Simulation summary

When a neutral vacant Ta site (VTa) (site 2 of 2) in HfTaNbN₃ [P3m1, trigonal] (relative to the pure elements, supercell of 48 atoms) is calculated with r2SCAN+SOC (remark: doubtful: it includes the strain energy of another functional's geometry), the E_f is 2.0 eV.

When IrPdNi₂Si₂ [P4mm, tetragonal] is calculated with r2SCAN meta-GGA, the DOS within ~0.4 eV of E_F is 0.377 states/eV per atom.

When VWRu(100) [P4/nmm, tetragonal] (thickness t = 7.6 Å) is calculated with GGA-PBEsol, the surface formation energy is 3.4 J m-2.

We ran r2SCAN+rVV10 on a Li substitutional on Ag (LiAg) in La₂NiAgZn [P2₁/m, monoclinic] (25% Li doping) and found that its DOS within ~0.4 eV of E_F is 0.730 states/eV per atom.